First-principles data

At the GFN1-xTB (tight binding) level, 2H-SiC [P63mc] (+2% biaxial strain in the (11-20) plane, other dimensions held) shows a strain energy Es of 13.87 meV atom⁻¹ and an average in-plane stress (σxx + σyy)/2 (tensile > 0) of 9.425 GPa. According to PET-MAD-S 1.6 (machine-learned potential), Ti4W3IrSi8 [Pm, No. 6] (uniaxial [010] strain of +3%) (remark: doubtful: it relaxed to a cell whose proportions differ from the given one's by over 8%) has a strain energy Es of 2.378 meV atom⁻¹ and an axial stress under uniaxial loading (tensile positive) of 1.637 GPa.